{"compound": "antipolar Pbca ZrO2 (001) slab in vacuum (6 cation layers)", "system": "indexed on a 10.1 × 5.3 × 5.1 Å cell, bare, doped with 1 La for Zr and 1 interstitial H per 53 Å² cell, dopants in the middle layers", "method": "PBEsol on r2SCAN+rVV10 geometries", "remark": "not checked against measurements; includes a rearrangement of a face", "solution energy (taking up hexagonal La2O3 and H2O and giving off monoclinic ZrO2) [eV per La]": 0.196, "magnitude of the change on doping in the vacuum-level step [eV]": 0.44}